DFT results

| Compound | Symmetry | Method | O p character of the valence band edge [%] |
|---|---|---|---|
| Ba3RuON4 | I4/mcm | DFT-r2SCAN | 63 |
| Ba₃ZnON₂ | P4/mmm | DFT-r2SCAN | 0.0 |
| ramsdellite MnO₂ | Pnma | DFT-r2SCAN | 62 |
| LaGaOS2 | Pbcm | DFT-r2SCAN | 2 |